When an O atom (bonded to 1 In, 2 Ga and 1 Zn; 3.81 Å from the defect) at an O vacancy (charge +2; the missing O was bonded to 1 In and 2 Ga; nearest metals Ga at 2.1 Å, In at 2.2 Å, Ga at 2.4 Å, Zn at 3.0 Å and Ga at 3.0 Å) in a-InGaZnO4 (cooling rate 270 K/ps) is calculated with r2SCAN (remark: not checked against measurements; a learned potential made the glass; includes a lasting rearrangement of the glass; without the cell's charged background, about 0.2 eV higher per unit of positive charge; with the core hole its sign may differ), the O 1s binding energy shift in the initial-state approximation, relative to the O mean in the pristine film is 0.22 eV and the initial-state O 1s core-level binding energy shift relative to the same atom in the defect-free structure is -0.11 eV.